compound, case, method, remark, result
SiH3N(CH3)2* → SiH2N(CH3)2* + H* on Ni-precovered Ni/Si-terminated NiSi(111) (7.8 Ni/nm²), in-plane cell area 1.16 nm², rev-vdW-DF2, this method missed its lab check on clean surfaces' barriers, transition-state energy referenced to the vapor-phase reactant -2.33 eV
Zn(C2H5)2* → Zn(C2H5)* + C2H5* on Rh(111) precovered with 9.9 F atoms/nm², in-plane cell area 1.01 nm², optB88-vdW//rev-vdW-DF2, "the same calculation in rev-vdW-DF2 missed its lab check on clean surfaces' barriers; only an estimate, as no saddle converged; a reactant or product has no intact minimum", transition-state energy referenced to the vapor-phase reactant -3.06 eV
reaction Ni(dmap)2* → Ni(CH3N(CH3)CH2C(CH3)O)(dmap)* + H* on Al-terminated NiAl(100), dmap: 1-dimethylamino-2-propoxide, optB88-vdW//rev-vdW-DF2, "the same calculation in rev-vdW-DF2 missed its lab check; the barrier may be too low, as DFT didn't follow the whole path", transition-state energy referenced to the vapor-phase reactant -4.81 eV
H2O2* dissociation to OOH* + H* on (CH3)3CN/Mo(110) with 2.9 (CH3)3CN species/nm², in-plane cell area 1.75 nm², RPBE//rev-vdW-DF2, "only an estimate, as no saddle converged; a reactant or product has no intact minimum", transition-state energy referenced to the vapor-phase reactant 0.08 eV
the reaction HCHO* → CH2* + O* on Ru(0001) precovered with 5.9 C2H5 per nm², 1.02 nm² cell, RPBE//rev-vdW-DF2, any barrier to entering the layer is left out, transition-state energy referenced to the vapor-phase reactant 1.10 eV
reaction Ir(MeCp)(cod)* → Ir(cyclo[C(CH2)CHCHCHCH])(cod)* + H* on Ir(111) precovered with 7.4 O per nm², "1.61 nm² cell, cod: 1,5-cyclooctadiene", r2SCAN+rVV10//rev-vdW-DF2, the same calculation in rev-vdW-DF2 missed its lab check on clean surfaces' barriers; any barrier to entering the layer is left out, transition-state energy referenced to the vapor-phase reactant -0.65 eV
elementary step RuF5* → RuF4* + F* on the F-precovered (11.2 per nm²) Al-terminated RuAl(100) surface, in-plane cell area 1.07 nm², RPBE//rev-vdW-DF2, "the surface itself rearranges; the layer rearranges into a higher form than its reference, and a lower one may exist; any barrier to entering the layer is left out", transition-state energy referenced to the vapor-phase reactant -2.17 eV
Cl loss from MoO2Cl2* to give MoO2Cl* and Cl* on the Si-terminated (110) facet of Mo3Si already carrying 17.7 Mo adatoms per nm², in-plane cell area 1.35 nm², RPBE//rev-vdW-DF2, -, transition-state energy referenced to the vapor-phase reactant -5.58 eV
HF* → F* + H* step on Si-terminated TaSi2(10-12) carrying a preadsorbed fluorine density of 19.6 per nm², in-plane cell area 1.53 nm², r2SCAN+rVV10//rev-vdW-DF2, "the same calculation in rev-vdW-DF2 missed its lab check on clean surfaces' barriers; the layer has a lower arrangement that the search missed; the surface itself rearranges; counts from the reactant's rearranged layer; the top may be too high, as its layer is in a higher form than the reactant's; may include a further rebuilding of the surface; a lower path, on which other bonds change too, may exist", transition-state energy referenced to the vapor-phase reactant 1.72 eV
reaction Co(EtCp)2* → Co(cyclo[C(CHCH3)CHCHCHCH])(EtCp)* + H* on Si-terminated CoSi2(111) precovered with 5.4 Cl per nm², in-plane cell area 1.49 nm², r2SCAN+rVV10//rev-vdW-DF2, the same calculation in rev-vdW-DF2 missed its lab check on clean surfaces' barriers, "transition-state energy referenced to the vapor-phase reactant -0.88 eV; change in apparent activation energy relative to the clean surface, both measured from the gas phase -0.27 eV"
"elementary step Co(CH2CHCH2)(CO)3* → Co(CH2CHCH)(CO)3* + H* on CoSi(100) (Co/Si termination, Cl precoverage 6.4 nm⁻²)", in-plane cell area 1.56 nm², rev-vdW-DF2, "this method missed its lab check on clean surfaces' barriers; the barrier may be too high, as the path starts above the reactants' lowest state; the surface itself rearranges; the layer rearranges into a higher form than its reference, and a lower one may exist; any barrier to entering the layer is left out", transition-state energy referenced to the vapor-phase reactant 0.13 eV
the reaction MoOCl4* → MoCl4* + O* on Si-terminated tetragonal MoSi2(112) precovered with 16.9 Si per nm², 1.24 nm² cell, rev-vdW-DF2, "this method missed its lab check on clean surfaces' barriers; the layer has a lower arrangement that the search missed; the surface itself rearranges; counts from the reactant's rearranged layer; only an estimate, as no saddle converged", transition-state energy referenced to the vapor-phase reactant -2.65 eV
WCl6* dissociation into WCl5* and Cl* on the Si-terminated (112) surface of tetragonal WSi2 with 4.8 preadsorbed I atoms per nm², in-plane cell area 1.24 nm², RPBE//rev-vdW-DF2, "the saddle has no imaginary mode on a rigid slab; the layer rearranges into a higher form than its reference, and a lower one may exist", transition-state energy referenced to the vapor-phase reactant 1.53 eV